Computed values

Within r2SCAN on a learned potential's geometries, an added hydrogen atom in amorphous Ta50N32O18 (mean of the model structures) (remark: a learned potential made the glass; too high, as those sites weren't relaxed in DFT) is found to have a median energy of its other sites above the most stable of 1.31 eV. Within r2SCAN on a learned potential's geometries, an added chlorine atom in amorphous Ti42Si8N50 (mean of the model structures) (remark: a learned potential made the glass; too high, as those sites weren't relaxed in DFT) is found to have a median energy of its other sites above the most stable of 3.62 eV.